{"compound": "FeCoB2", "space_group": "Amm2", "method": "revPBE", "average DOS within approximately ±0.2 eV of the Fermi level [states/eV per atom]": 0.625, "mean Fermi velocity ⟨vF⟩ [10⁵ m/s]": 2.063, "spin polarization near the Fermi level [%]": -33.04, "largest atomic spin magnetic moment [Bohr magnetons]": 1.015}